{"compound": "S3Se3Sn4Te2", "space_group": "No. 6", "system": "neutral Sn vacancy defect (next to 2 S and 4 Se), 24-atom supercell", "method": "r²SCAN", "density of states N(E) averaged over approximately EF ± 0.4 eV [states/eV per atom]": 0.162}
{"compound": "TaW2N3", "space_group": "P3m1", "method": "r2SCAN+rVV10", "density of states N(E) averaged over approximately EF ± 0.4 eV [states/eV per atom]": 0.594}
{"compound": "La2Au3Ag", "space_group": "Fmmm", "system": "In substituting for Au (site 1 of 2), 1 in 18", "method": "SG4", "density of states N(E) averaged over approximately EF ± 0.4 eV [states/eV per atom]": 0.725}
{"compound": "Ca3Pt4Zn7", "space_group": "No. 2", "method": "GGA-PBEsol", "density of states N(E) averaged over approximately EF ± 0.4 eV [states/eV per atom]": 0.384}